Compound	System	Functional	Remark	Result
one tungsten atom on an unsupported 1T-phase PtS<sub>2</sub> monolayer with one sulfur vacancy on the upper side	in its adsorbed configuration, reached from the upper face	r2SCAN+rVV10	-	Bader charge of W 1.09 e; Hirshfeld moment of W 1.89 μB; net spin moment 2 μB; shortest W-Pt distance 2.45 Å
amorphous TiO2 with 4.1 OH per nm²	reaction O-H* + HfCp(OMe)3 → O-Hf(C5H5)(OMe)2* + MeOH (HfCp(OMe)3 = (cyclopentadienyl)trimethoxohafnium), 1.46 nm² cell, gas at 10 Pa	transition-state theory on optB88-vdW//r2SCAN+rVV10	r2SCAN+rVV10 missed its lab check on sticking probabilities; one patch of a glass that a learned potential made; with estimated vibrations	log10 of the net rate per site in s⁻¹, ignoring competing reactions (150 °C) 4.1; log10 of the net rate per site in s⁻¹, ignoring competing reactions (250 °C) 4.1; log10 of the net rate per site in s⁻¹, ignoring competing reactions (350 °C) 4.1; log10 of the net rate per site in s⁻¹, ignoring competing reactions (450 °C) 4.0